First-principles data

Fe4NiPt3 in I4/mmm | PBEsol+DMFT | largest screened d-shell local moment in the paramagnetic phase: 2.463 μ_B | maximum instantaneous local moment of a d shell: 2.736 μ_B
Zr2PdCu3In2 in P-4m2, Ag substituting for In, 1 in 8 | PET-OMat-S (machine-learned potential) | substitutional energy: 0.58 eV